DFT results

When the band of the up-and-down vibration of H bonded to three Ru (mixed with the in-plane vibration of H bonded to three Ru; 3 modes per cell) at the reacting site after the step SiH3* → SiH2* + H* (earlier: SiH4 dissociates at its bond to H) on bare Ru(0001) (1.0 nm² cell) is calculated with PBEsol (remark: such values missed their lab check in r2SCAN+rVV10; other bonds also changed, which the equation doesn't show; the product may have lower forms), the harmonic freq. (intensity-weighted avg.) is 1287 1/cm.

We ran r²SCAN+rVV10 on a lone iron adatom on the bare (-111) facet of monoclinic-phase HfO2 (remark: this method missed its lab check on barriers; the adatom is metastable, as it's lower once it enters or rearranges the surface; it may sink or react before it hops; functionals disagree on its spin) and found that its surface migration energy by the hopping mechanism, easiest direction is 0.946 eV and its activation energy for adatom hopping in the second easiest direction is 0.963 eV.

When the surface reaction CpHf(N(CH3)2)2(ads) → CpHf(N(CH3)2)(ads) + N(CH3)2(ads) on Hf/N-terminated HfN(100) is calculated with harmonic transition-state theory on optB88-vdW//rev-vdW-DF2 (remark: the same calculation in rev-vdW-DF2 missed its lab check on barriers), the log10 kf(200 °C) in s⁻¹ is 4.9, the log10 kf(300 °C) in s⁻¹ is 6.4, the log10 kf(400 °C) in s⁻¹ is 7.5 and the common logarithm of the rate constant of the back reaction in s⁻¹ per site, at 300 °C and unit coverages is 4.0.

We ran LDA on r²SCAN+rVV10 geometries on a free-standing (110) film of 6 cation layers cut from rutile (P42/mnm) TiO2 (2×1 cell, bare, doped with 2 Gd for Ti and 1 O vacancy per 38 Å² cell, dopants in the middle layers) (remark: not checked against measurements) and found that its solution energy (taking up bixbyite Gd2O3 and giving off rutile TiO2) is 0.705 eV per Gd and its absolute difference in vacuum-level step between the doped and undoped films is 0.75 eV.

We ran PBEsol on the polar Pca2₁ phase of Hf0.5Zr0.5O2 with 12.5 cat.% Ce ((001) film at -2% biaxial strain, one quasi-random Hf14Zr14Ce4O64 cell, uniform polarization reversal with the polar and spacer layers swapping roles) (remark: not checked against measurements) and found that its ferroelectric switching barrier is 32.7 meV per formula unit, its ΔE between final and initial polarization states, E_final − E_initial, with dopants kept on their original sites is 6.4 meV per formula unit and its half the switched polarization along c is 52.9 μC/cm².

We ran rev-vdW-DF2 on the band of the O-H stretch of weakly hydrogen-bonded OH bonded to Al and Si (one mode per cell) at the reacting site before the step Al-O-H* + Hf(NMe2)4 → Al-O-Hf(NMe2)3* + HNMe2 (earlier: AlMe3 monomer binds at O-H and loses Me as CH4, then H2O replaces the grafted group's Me with OH, releasing CH4 (twice)) on α-cristobalite SiO2(101) with 4.9 single silanols per nm² (1.6 nm² cell) and found that its average length of the stretching bonds is 0.989 Å.

When a nearest-neighbor Si_La–H_i pair in hexagonal lanthanum oxide [No. 164] (charge +1, spin 1/2, about C1 symmetry, nucleus: Si with 4 O at 1.64 to 1.67 Å, part of the defect, 4.07 Å from the atom with the most spin) is calculated with PBEsol on HSE06 geometries (remark: this charge is never the stable one; probably depends on the cell's size), the net unpaired spin inside the atomic Voronoi polyhedron is 0.003 electrons.

We ran LAK on r²SCAN geometries on a Ga atom (bonded to 4 O at 1.84 to 1.88 Å) (the lower in coupling of 2 such) in amorphous Ga-Zn oxide (Ga:Zn = 5:1) (defect-free, quenched sample 3) (remark: such values missed their lab check; a learned potential made the glass) and found that its ⁷¹Ga quadrupole coupling constant (C_Q) is -8.3 MHz.